Crystal; Symmetry; Case; Functional; V/N [Å^3/atom]
rhombohedral Zr2InN; R-3m; -; OFR2; 17
monoclinic ScAlB2N4; Pm; -; DFT (PBEsol); 9
rhombohedral Li5NCl2; R-3m; -; vdW-DF3-opt2; 13
IrSnTe; P21/c; -3% biaxial strain in the (001) plane; r2SCAN meta-GGA; 22